First-principles data

r2SCAN with HSE06 band edges gives hydrogen in an interstitial position in rock-salt CaO (in the growth that favours it most) a charge-state +1 formation energy (E_F at the VB maximum) of -0.94 eV, a charge-state 0 formation energy (E_F at the VB maximum) of 3.54 eV and a charge-state -1 formation energy (E_F at the VB maximum) of 6.34 eV. r2SCAN+rVV10 with HSE06 band edges gives N on Se's site in BaLaAgSe2S (Cmcm) (in the growth that favours it most) (remark: further charges may be stable) a charge-state +1 formation energy (E_F at the VB maximum) of 4.25 eV, a charge-state 0 formation energy (E_F at the VB maximum) of 3.95 eV and a charge-state -1 formation energy (E_F at the VB maximum) of 4.65 eV. r2SCAN with HSE06 band edges gives interstitial O in KMgP3O9 (P-6c2) (in the growth that favours it most) (remark: further charges may be stable) a charge-state 0 formation energy (E_F at the VB maximum) of 3.04 eV, a charge-state -1 formation energy (E_F at the VB maximum) of 4.94 eV and a charge-state -2 formation energy (E_F at the VB maximum) of 8.71 eV. r2SCAN with HSE06 band edges predicts that Rb vacancy in Rb2TbYO4 (P-3m1) (in the growth that favours it most) (remark: further charges may be stable) has a charge-state 0 formation energy (E_F at the VB maximum) of 1.59 eV and a charge-state -1 formation energy (E_F at the VB maximum) of 2.40 eV. r2SCAN with HSE06 band edges predicts that N on O's site in Bi2Mo3O12 (P21/c) (site 4e at 0.38 0.21 0.43, in the growth that favours it most) (remark: further charges may be stable) has a charge-state +3 formation energy (E_F at the VB maximum) of 0.00 eV, a charge-state +2 formation energy (E_F at the VB maximum) of 1.35 eV, a charge-state +1 formation energy (E_F at the VB maximum) of 2.74 eV, a charge-state 0 formation energy (E_F at the VB maximum) of 4.17 eV and a charge-state -1 formation energy (E_F at the VB maximum) of 5.38 eV. r2SCAN with HSE06 band edges predicts that Ag vacancy in Ag3AuSe2 (I4132) (in the growth that favours it most) has a charge-state 0 formation energy (E_F at the VB maximum) of 0.60 eV and a charge-state -1 formation energy (E_F at the VB maximum) of 0.64 eV. r2SCAN with HSE06 band edges predicts that a substitutional chlorine impurity at the oxygen site in NaBaP3O9 (P212121) (site 4a at 0.01 0.06 0.93, in the growth that favours it most) has a charge-state +1 formation energy (E_F at the VB maximum) of -1.98 eV, a charge-state 0 formation energy (E_F at the VB maximum) of 2.83 eV and a charge-state -1 formation energy (E_F at the VB maximum) of 7.17 eV. r2SCAN with HSE06 band edges predicts that a substitutional tellurium impurity at the antimony site in Li3HoSb2 (P-3m1) (in the growth that favours it most) has a charge-state +1 formation energy (E_F at the VB maximum) of 0.19 eV and a charge-state 0 formation energy (E_F at the VB maximum) of 0.32 eV. r2SCAN+rVV10 with HSE06 band edges gives a substitutional bromine impurity at the selenium site in SiSe2 (P21/c) (site 4e at 0.49 0.19 0.73, in the growth that favours it most) a charge-state +1 formation energy (E_F at the VB maximum) of -0.29 eV, a charge-state 0 formation energy (E_F at the VB maximum) of 1.66 eV, a charge-state -1 formation energy (E_F at the VB maximum) of 3.76 eV, a charge-state -2 formation energy (E_F at the VB maximum) of 7.05 eV and a charge-state -3 formation energy (E_F at the VB maximum) of 10.66 eV. r2SCAN+rVV10 with HSE06 band edges predicts that In on Se's site in chalcopyrite AgInSe2 (I-42d) (in the growth that favours it most) has a charge-state +3 formation energy (E_F at the VB maximum) of 1.81 eV, a charge-state +2 formation energy (E_F at the VB maximum) of 1.80 eV, a charge-state +1 formation energy (E_F at the VB maximum) of 1.83 eV, a charge-state 0 formation energy (E_F at the VB maximum) of 2.66 eV and a charge-state -1 formation energy (E_F at the VB maximum) of 3.85 eV. r2SCAN with HSE06 band edges gives interstitial O in α-quartz SiO2 (P3221) (in the growth that favours it most) a charge-state +1 formation energy (E_F at the VB maximum) of 2.25 eV, a charge-state 0 formation energy (E_F at the VB maximum) of 3.34 eV, a charge-state -1 formation energy (E_F at the VB maximum) of 7.29 eV and a charge-state -2 formation energy (E_F at the VB maximum) of 12.24 eV. r2SCAN with HSE06 band edges gives Cr on Zn's site in Zn2Si2AsP3 (C2) (in the growth that favours it most) a charge-state +2 formation energy (E_F at the VB maximum) of 0.57 eV, a charge-state +1 formation energy (E_F at the VB maximum) of 0.50 eV, a charge-state 0 formation energy (E_F at the VB maximum) of 1.04 eV and a charge-state -1 formation energy (E_F at the VB maximum) of 2.43 eV. r2SCAN with HSE06 band edges gives a substitutional silicon impurity at the nitrogen site in Sr(SCN)2 (C2/c) (in equilibrium with the phases into which the crystal would decompose) a charge-state +3 formation energy (E_F at the VB maximum) of 3.83 eV, a charge-state +2 formation energy (E_F at the VB maximum) of 4.40 eV, a charge-state 0 formation energy (E_F at the VB maximum) of 7.15 eV and a charge-state -1 formation energy (E_F at the VB maximum) of 10.19 eV. r2SCAN+rVV10 with HSE06 band edges predicts that a thulium vacancy in TmOI (P4/nmm) (in the growth that favours it most) (remark: further charges may be stable) has a charge-state -2 formation energy (E_F at the VB maximum) of 8.49 eV and a charge-state -3 formation energy (E_F at the VB maximum) of 9.73 eV. r2SCAN with HSE06 band edges predicts that a native silicon interstitial in 4H-SiC (P63mc) (in the growth that favours it most) (remark: further charges may be stable) has a charge-state +4 formation energy (E_F at the VB maximum) of 2.47 eV, a charge-state +3 formation energy (E_F at the VB maximum) of 3.96 eV, a charge-state +2 formation energy (E_F at the VB maximum) of 4.93 eV, a charge-state +1 formation energy (E_F at the VB maximum) of 7.73 eV and a charge-state 0 formation energy (E_F at the VB maximum) of 9.98 eV. r2SCAN with HSE06 band edges predicts that hydrogen in an interstitial position in KSi2P3 (C2/c) (in the growth that favours it most) has a charge-state +1 formation energy (E_F at the VB maximum) of -0.25 eV, a charge-state 0 formation energy (E_F at the VB maximum) of 1.39 eV and a charge-state -1 formation energy (E_F at the VB maximum) of 3.14 eV. r2SCAN with HSE06 band edges gives a substitutional magnesium impurity at the aluminum site in Cu2AlBSe4 (I-4) (in the growth that favours it most) a charge-state 0 formation energy (E_F at the VB maximum) of 0.95 eV and a charge-state -1 formation energy (E_F at the VB maximum) of 1.05 eV. r2SCAN with HSE06 band edges predicts that a selenium vacancy in CuGa2AsSe2 (I-4m2) (in the growth that favours it most) (remark: further charges may be stable) has a charge-state -2 formation energy (E_F at the VB maximum) of 3.67 eV. r2SCAN with HSE06 band edges predicts that F on O's site in wurtzite ZnO (P63mc) (in the growth that favours it most) (remark: further charges may be stable) has a charge-state +1 formation energy (E_F at the VB maximum) of -2.04 eV and a charge-state 0 formation energy (E_F at the VB maximum) of 0.45 eV. r2SCAN+rVV10 with HSE06 band edges predicts that an antimony antisite on the sulfur site in stibnite Sb2S3 (Pnma) (site 4c at 0.38 0.25 0.56, in the growth that favours it most) has a charge-state +3 formation energy (E_F at the VB maximum) of -1.38 eV, a charge-state +2 formation energy (E_F at the VB maximum) of -0.22 eV, a charge-state +1 formation energy (E_F at the VB maximum) of -0.05 eV, a charge-state 0 formation energy (E_F at the VB maximum) of 1.16 eV and a charge-state -1 formation energy (E_F at the VB maximum) of 1.99 eV. r2SCAN with HSE06 band edges gives a substitutional chlorine impurity at the sulfur site in NaS2 (I-42d) (site 16e at 0.03 0.25 0.3, in the growth that favours it most) (remark: further charges may be stable) a charge-state 0 formation energy (E_F at the VB maximum) of 0.66 eV and a charge-state -1 formation energy (E_F at the VB maximum) of 2.35 eV. r2SCAN+rVV10 with HSE06 band edges predicts that a bismuth vacancy in BiSnBS4 (P21) (in the growth that favours it most) (remark: further charges may be stable) has a charge-state +1 formation energy (E_F at the VB maximum) of 1.29 eV, a charge-state -1 formation energy (E_F at the VB maximum) of 2.60 eV and a charge-state -3 formation energy (E_F at the VB maximum) of 4.46 eV. r2SCAN+rVV10 with HSE06 band edges gives an aluminum vacancy in Al2BiSb (I-42d) (in the growth that favours it most) (remark: further charges may be stable) a charge-state -1 formation energy (E_F at the VB maximum) of 2.85 eV, a charge-state -2 formation energy (E_F at the VB maximum) of 3.26 eV and a charge-state -3 formation energy (E_F at the VB maximum) of 3.98 eV. r2SCAN with HSE06 band edges predicts that a native oxygen interstitial in cotunnite HfO2 (in the growth that favours it most) has a charge-state +2 formation energy (E_F at the VB maximum) of 2.38 eV, a charge-state +1 formation energy (E_F at the VB maximum) of 2.77 eV, a charge-state 0 formation energy (E_F at the VB maximum) of 3.63 eV, a charge-state -1 formation energy (E_F at the VB maximum) of 7.13 eV and a charge-state -2 formation energy (E_F at the VB maximum) of 10.32 eV. r2SCAN with HSE06 band edges gives Zr on In's site in wurtzite InN (P63mc) (in equilibrium with the phases into which the crystal would decompose) (remark: further charges may be stable; Its formation energy is below zero at every Fermi level, so either the crystal takes up this defect in bulk, or a competing phase that would limit it isn't listed) a charge-state +1 formation energy (E_F at the VB maximum) of -1.26 eV and a charge-state 0 formation energy (E_F at the VB maximum) of -0.60 eV. r2SCAN+rVV10 with HSE06 band edges gives a mercury vacancy in HgCd3S4 (P-43m) (in the growth that favours it most) (remark: further charges may be stable) a charge-state +4 formation energy (E_F at the VB maximum) of 1.35 eV, a charge-state +3 formation energy (E_F at the VB maximum) of 1.52 eV, a charge-state +2 formation energy (E_F at the VB maximum) of 1.46 eV, a charge-state 0 formation energy (E_F at the VB maximum) of 2.60 eV, a charge-state -1 formation energy (E_F at the VB maximum) of 3.12 eV and a charge-state -2 formation energy (E_F at the VB maximum) of 3.92 eV. r2SCAN+rVV10 with HSE06 band edges predicts that hydrogen in an interstitial position in Cs3Tb2DyS6 (C2/m) (in the growth that favours it most) has a charge-state +1 formation energy (E_F at the VB maximum) of -0.01 eV and a charge-state -1 formation energy (E_F at the VB maximum) of 4.01 eV. r2SCAN with HSE06 band edges gives Al on Hf's site in BaHfN2 (P4/nmm) (in the growth that favours it most) a charge-state +1 formation energy (E_F at the VB maximum) of 2.79 eV, a charge-state 0 formation energy (E_F at the VB maximum) of 2.17 eV and a charge-state -1 formation energy (E_F at the VB maximum) of 2.88 eV. r2SCAN with HSE06 band edges gives a mercury antisite on the aluminum site in AgHg2AlS4 (I-42m) (in the growth that favours it most) a charge-state +1 formation energy (E_F at the VB maximum) of 0.61 eV, a charge-state 0 formation energy (E_F at the VB maximum) of 0.97 eV and a charge-state -1 formation energy (E_F at the VB maximum) of 1.66 eV. r2SCAN with HSE06 band edges predicts that a zinc vacancy in ZnBe3Se4 (P-43m) (in the growth that favours it most) (remark: further charges may be stable) has a charge-state +2 formation energy (E_F at the VB maximum) of 1.93 eV, a charge-state 0 formation energy (E_F at the VB maximum) of 2.23 eV, a charge-state -1 formation energy (E_F at the VB maximum) of 2.50 eV and a charge-state -2 formation energy (E_F at the VB maximum) of 3.90 eV. r2SCAN with HSE06 band edges predicts that hydrogen in an interstitial position in rhombohedral Ca3SiO5 (R3m) (in the growth that favours it most) (remark: The perfect crystal gains by a distortion that a defect or a carrier set off in another calculation, so it is probably unstable at 0 K, and these numbers are for the undistorted form) has a charge-state +1 formation energy (E_F at the VB maximum) of -1.37 eV and a charge-state -1 formation energy (E_F at the VB maximum) of 4.80 eV. r2SCAN with HSE06 band edges gives hydrogen in an interstitial position in W2O3(PO4)2 (Pnma) (in the growth that favours it most) (remark: further charges may be stable) a charge-state +1 formation energy (E_F at the VB maximum) of -2.82 eV and a charge-state 0 formation energy (E_F at the VB maximum) of 0.26 eV.